Simulation summary

interfacial Si vacancy (V_Si) at SiO2/Si(001), model 3, 0.5 Å past interface 1 into silicon, position bonded to 4 Si, electron chemical potential at the Si VBM, atomic chemical potential from Si by DFT (r2SCAN) (remark: one site in one model; includes a wider rearrangement of the stack; its rebonding leaves an atom further out short of a bond; not checked against measurements) → defect formation energy in charge state -2 3.82 eV
CH3O adsorbed on Ru(0001) precovered with 1.9 (Cp) per nm², 1.59 nm² cell by r2SCAN+rVV10//rev-vdW-DF2 (remark: the same calculation in rev-vdW-DF2 missed its lab check on clean surfaces) → E_f [CH4(g)/H2O(g)/H2(g) reference] 0.44 eV
C2H5 adsorbed on Mo(110) precovered with 1.1 PhMe per nm², surface cell area 1.75 nm² by r2SCAN+rVV10//rev-vdW-DF2 (remark: the same calculation in rev-vdW-DF2 missed its lab check on clean surfaces) → E_f (vs. CH4(g), H2(g)) 0.50 eV
SiF adsorbed on the Rh (100) facet by rev-vdW-DF2 (remark: this method missed its lab check) → E_f [HF(g)/SiH4(g)/H2(g) reference] -3.83 eV
Rh(CH2CHCH2) adsorbed on Al/Rh-terminated RhAl(110) precovered with 11.9 Al per nm², 1.01 nm² cell by rev-vdW-DF2 (remark: this method missed its lab check on clean surfaces) → E_f [reference phases: Rh(s), CH4(g), H2(g)] 0.71 eV